{"formula": "shorted metal-ferroelectric-metal structure of Pca2_1 ZrO₂(001) with Mo(110) as top and bottom electrodes", "case": "8 cation planes thick, bcc Mo strained to fit the film, abrupt single-domain model, polarization counted from cubic fluorite, with 1/2 H added for each outermost cation at its top interface, polarized toward the top interface", "xc": "LDA on r2SCAN+rVV10 geometries", "remark": "the same calculation in HSE06 missed its lab check", "conduction-band offset from the electrode Fermi level (P away from the interface) [eV]": 1.14, "Schottky barrier for electrons ΦBn (P toward the contact) [eV]": 1.07, "Schottky barrier for holes ΦBp (P away from the contact) [eV]": 2.67, "Schottky barrier for holes ΦBp (P toward the contact) [eV]": 2.75}